Task: estimate the r2SCAN+U result for 6H-strontium manganese trioxide (remark: has imaginary modes).
Answer: most imaginary phonon frequency -35 cm-1 and highest phonon frequency 818 cm-1

Task: estimate the r2SCAN+U result for pyrochlore Er2V2O7 (remark: has imaginary modes).
Answer: most imaginary phonon frequency -69 cm-1 and highest phonon frequency 780 cm-1

Q: What does r2SCAN+rVV10 give for Ba2HfSe4 (No. 139) (remark: has imaginary modes)?
A: The most imaginary phonon frequency is -25 cm-1, the highest phonon frequency is 289 cm-1 and the highest longitudinal phonon frequency at gamma is 283 cm-1.

Q: What does DFT-r2SCAN give for Ba3SrBi2O9 (No. 164) (remark: has imaginary modes)?
A: The most imaginary phonon frequency is -134 cm-1 and the highest phonon frequency is 712 cm-1.

Task: estimate the DFT-r2SCAN result for Ag3AuF8 (No. 21) (remark: has imaginary modes).
Answer: most imaginary phonon frequency -13 cm-1

Q: What does r2SCAN+U give for Al4V2O9 (No. 165) (remark: has imaginary modes)?
A: The most imaginary phonon frequency is -41 cm-1 and the highest phonon frequency is 816 cm-1.

Q: What does r2SCAN+rVV10 give for SnAs2Te4 (No. 166) (remark: has imaginary modes)?
A: The most imaginary phonon frequency is -51 cm-1 and the highest phonon frequency is 188 cm-1.

Task: estimate the DFT-r2SCAN result for N-diniobium pentoxide (remark: has imaginary modes).
Answer: most imaginary phonon frequency -83 cm-1, highest phonon frequency 1020 cm-1 and highest longitudinal phonon frequency at gamma 1017 cm-1

Task: estimate the DFT-r2SCAN result for cubic KCdF3 (Pm-3m) (remark: has imaginary modes).
Answer: most imaginary phonon frequency -98 cm-1, highest phonon frequency 526 cm-1 and highest longitudinal phonon frequency at gamma 501 cm-1

Q: What does r2SCAN+U give for Fr2RbV3F12 (No. 148) (remark: has imaginary modes)?
A: The most imaginary phonon frequency is -27 cm-1, the highest phonon frequency is 661 cm-1 and the highest longitudinal phonon frequency at gamma is 661 cm-1.

Task: estimate the DFT-r2SCAN result for LaSnOS2 (No. 129) (remark: has imaginary modes).
Answer: most imaginary phonon frequency -64 cm-1 and highest phonon frequency 552 cm-1

Q: What does r2SCAN+U give for CrTi2(PO4)3 (No. 15) (remark: has imaginary modes)?
A: The most imaginary phonon frequency is -294 cm-1.

Task: estimate the DFT-r2SCAN result for Na3La2(BO3)3 (No. 38) (remark: has imaginary modes).
Answer: most imaginary phonon frequency -93 cm-1, highest phonon frequency 1382 cm-1 and highest longitudinal phonon frequency at gamma 1382 cm-1

Task: estimate the r2SCAN+rVV10 result for RaPa2S5 (No. 140) (remark: has imaginary modes).
Answer: most imaginary phonon frequency -37 cm-1

Task: estimate the r2SCAN+rVV10 result for SnGeO3 (No. 14) (remark: has imaginary modes).
Answer: most imaginary phonon frequency -15 cm-1 and highest phonon frequency 824 cm-1

Task: estimate the r2SCAN+rVV10 result for LaTaS4 (No. 141) (remark: has imaginary modes).
Answer: most imaginary phonon frequency -45 cm-1 and highest phonon frequency 484 cm-1